First-principles data

When the (001) surface of α-Cu<sub>2</sub>BaSe<sub>2</sub> (film 10.6 angstroms in thickness) is calculated with HSE12s, the ionization potential (IP) is 3.49 eV.
When a two-dimensional structure of Bi<sub>2</sub>PoSe<sub>2</sub> [R3m, rhombohedral] (2 ML) is calculated with HSE06+D3(BJ) (remark: doubtful), the ionization potential (IP) is 6.30 eV.
We ran DFT (PBEsol) on the (100) surface of YAgS2 [C2] (10.0 Å film) and found that its ionization potential (IP) is 5.93 eV.
We ran r²SCAN+D3(BJ)-ATM on the (010) surface of indium bismuth oxide InBiO<sub>4</sub> [Cmmm, orthorhombic] (film 10.6 angstroms in thickness) and found that its ionization potential (IP) is 7.67 eV.
When the (010) surface of Al<sub>2</sub>InP<sub>2</sub>As [Cm, monoclinic] (film 10.0 angstroms in thickness) is calculated with hybrid DFT (HSE06), the ionization potential (IP) is 5.94 eV.
We ran hybrid DFT (HSE06) on the (110) surface of Fr2ScInCl6 [Fm-3m] (11.6 Å film) and found that its ionization potential (IP) is 6.25 eV.
When the (0001) surface of KCaBr3 [R-3] (14.3 Å film) is calculated with DFT (PBEsol), the ionization potential (IP) is 7.48 eV.
We ran WC on the (010) surface of gallium titanium oxide Ga<sub>2</sub>Ti<sub>2</sub>O<sub>7</sub> [P2<sub>1</sub>/c, monoclinic] (film 4.9 angstroms in thickness) and found that its ionization potential (IP) is 6.83 eV.
We ran hybrid DFT (HSE06) on the (100) surface of Pb<sub>2</sub>AgClBr<sub>4</sub> [C2/m, monoclinic] (film 17.8 angstroms in thickness) and found that its ionization potential (IP) is 7.07 eV.
We ran DFT (PBEsol) on the (010) surface of CuGeNO [Pmc21] (20.2 Å film) and found that its ionization potential (IP) is 5.71 eV.
When the (100) surface of Cd4HgSe5 [I-4m2] (8.6 Å film) is calculated with DFT (LDA), the ionization potential (IP) is 5.79 eV.
We ran hybrid DFT (HSE06) on the (11-20) surface of CsRb3Au4 [R-3m] (11.5 Å film) and found that its ionization potential (IP) is 3.63 eV.
When the (100) surface of β-NaFeO2-type InLiS<sub>2</sub> (film 6.9 angstroms in thickness) is calculated with DFT (r2SCAN), the ionization potential (IP) is 6.19 eV.
We ran DFT (LDA) on the (11-20) surface of magnesium lead tin sulfide MgPb<sub>2</sub>Sn<sub>2</sub>S<sub>5</sub> [R3m, rhombohedral] (film 4.0 angstroms in thickness) and found that its ionization potential (IP) is 5.00 eV.
When the (100) surface of yttrium scandium nitride YSc<sub>2</sub>N<sub>3</sub> [P2<sub>1</sub>/m, monoclinic] (film 11.3 angstroms in thickness) is calculated with HISS, the ionization potential (IP) is 3.52 eV.
When the (100) surface of PtCs<sub>2</sub>F<sub>4</sub>Cl<sub>2</sub> [I4/mmm, tetragonal] (film 7.0 angstroms in thickness) is calculated with MGGAC, the ionization potential (IP) is 7.44 eV.
When the (010) surface of barium magnesium oxide BaMgO<sub>2</sub> [Pnma, orthorhombic] (film 8.7 angstroms in thickness) is calculated with HISS, the ionization potential (IP) is 4.98 eV.
When the (100) surface of rubidium sodium nickel oxide RbNa<sub>2</sub>NiO<sub>2</sub> [I4/mmm, tetragonal] (film 4.6 angstroms in thickness) is calculated with hybrid DFT (HSE06), the ionization potential (IP) is 2.81 eV.
We ran r²SCAN+rVV10 on a sheet of h-BN [P63/mmc] (2 layers) and found that its ionization potential (IP) is 6.07 eV.
When the (100) surface of strontium cadmium arsenide Sr<sub>2</sub>CdAs<sub>2</sub> [Cmc2<sub>1</sub>, orthorhombic] (film 6.6 angstroms in thickness) is calculated with DFT (r2SCAN), the ionization potential (IP) is 3.93 eV.
We ran rev-vdW-DF2 on a two-dimensional structure of ordered W<sub>0.5</sub>Mo<sub>0.5</sub>STe [Pm, monoclinic] (1L) (remark: doubtful) and found that its ionization potential (IP) is 6.03 eV.
When the (010) surface of platinum nickel silver oxide PtNi<sub>2</sub>Ag<sub>3</sub>O<sub>6</sub> [C2/m, monoclinic] (film 9.0 angstroms in thickness) is calculated with hybrid DFT (HSE06), the ionization potential (IP) is 6.00 eV.
When the (11-20) surface of Ca2MgO3 [P-3m1] (8.1 Å film) is calculated with r²SCAN+D3(BJ), the ionization potential (IP) is 3.94 eV.
When the (11-20) surface of barium vanadium fluoride BaVF<sub>6</sub> [R-3m, rhombohedral] (film 3.7 angstroms in thickness) is calculated with HISS, the ionization potential (IP) is 9.33 eV.
We ran DFT (PBEsol) on the (010) surface of BiSn<sub>2</sub>SbSe<sub>5</sub> [Cm, monoclinic] (film 8.8 angstroms in thickness) and found that its ionization potential (IP) is 4.58 eV.
When the (010) surface of rubidium selenide Rb<sub>2</sub>Se<sub>5</sub> [C2/m, monoclinic] (film 17.0 angstroms in thickness) is calculated with DFT (PBEsol), the ionization potential (IP) is 4.43 eV.
We ran DFT (PBEsol) on the (010) surface of Bi<sub>2</sub>AgSe<sub>3</sub>Cl [P2<sub>1</sub>/m, monoclinic] (film 6.1 angstroms in thickness) and found that its ionization potential (IP) is 5.42 eV.
We ran DFT (LDA) on the (010) surface of Y2Zr2O7 [C2/m] (9.4 Å film) and found that its ionization potential (IP) is 6.12 eV.
When a two-dimensional structure of ordered In<sub>0.75</sub>Ga<sub>0.25</sub>Se [Pm, monoclinic] (1L) is calculated with r²SCAN+D3(BJ) (remark: doubtful), the ionization potential (IP) is 6.25 eV.
When the (010) surface of ordered In<sub>0.25</sub>Al<sub>0.75</sub>As<sub>0.25</sub>Sb<sub>0.75</sub> [Cm, monoclinic] (film 4.3 angstroms in thickness) is calculated with hybrid DFT (HSE06), the ionization potential (IP) is 5.59 eV.
When the (100) surface of BeAs2 [P21/c] (8.4 Å film) is calculated with PBEsol+D3(BJ), the ionization potential (IP) is 4.80 eV.
We ran rVV10 on a two-dimensional structure of PdSeO<sub>3</sub> [C2/m, monoclinic] (1L) and found that its ionization potential (IP) is 4.84 eV.